First-principles data

| Crystal | Symmetry | Case | Theory | Remark | Highest Γ-point phonon frequency [cm⁻¹] |
|---|---|---|---|---|---|
| LaNiO2 | P4/mmm | -3% biaxial strain in the (100) plane, other dimensions held | DFT (r2SCAN) | doubtful; without LO-TO splitting | 648 |
| La2Pb2S3OCl2 | Pm | - | DFT (r2SCAN) | without LO-TO splitting | 428 |